Calculated properties

- a regular Si-Si bond with added 2 F near the interface of SiO2 on relaxed Si0.5Ge0.5(001), 0.7 Å into the Si0.5Ge0.5 from interface 2: DFT-r2SCAN (remark: one site in one model; shallow levels aren't counted) q (E<sub>VBM</sub> ≤ E<sub>F</sub> ≤ E<sub>CBM</sub>, Si<sub>0.5</sub>Ge<sub>0.5</sub>) 0.00 e